Compound & Symmetry & Theory & Remark & Result \\
\hline
RbMnZrF7 & #63 & r2SCAN+U & has imaginary modes & most imaginary phonon frequency -29 cm-1; highest phonon frequency 595 cm-1; highest longitudinal phonon frequency at gamma 595 cm-1 \\
Nb2Se3 & P21/m & r2SCAN meta-GGA & - & highest mode slope 3.4 cm-1/GPa; highest mode Gruneisen parameter 0.75; least Gruneisen parameter of modes from 50 cm-1 0.33; bulk modulus 68 GPa \\